TaNiSi (F4̄3m, no. 216), (001)-plane biaxial strain: +1% | WC | density of electronic states g(E) within roughly 0.2 eV on either side of the Fermi level: 0.749 states/eV per atom | mean carrier speed at the Fermi energy: 3.767 10⁵ m/s